Simulation summary

crystal & symmetry & method & result \\
\hline
Hf1 Mo1 Se10 Ti3 & No. 156 & rev-vdW-DF2 & mean atomic volume 22 Å³ per atom \\
ZnGaNO & Pca21 & r²SCAN & cell parameter a 5.573 Å; cell length b 6.425 Å; cell parameter along the c axis 5.216 Å; ρ_calc 5.872 g/cm3; average nearest-neighbor distance 1.937 Å \\